Simulation summary

Crystal, System, Method, Remark, "Second-moment width √M_2 of the full In, Ga and H ESR hyperfine envelope [mT]", "Second-moment width √M_2 of the full In, Ga and H ESR hyperfine envelope omitting the nucleus with the largest share of M_2 [mT]", "Participation ratio P of the spin distribution (~170-atom cell, whole cell = 1)"
non-crystalline InGaZnO4, "O vacancy holding two H (charge +1; as H2; the missing O was bonded to 2 In and 1 Ga; nearest metals In at 2.1 Å, Ga at 2.3 Å, In at 3.0 Å, Ga at 3.7 Å and Ga at 3.8 Å)", r2SCAN meta-GGA, not checked against measurements; a learned potential made the glass; it may ionize in a larger cell; this form is never the stable one in HSE06, 604.1, 30.6, 0.035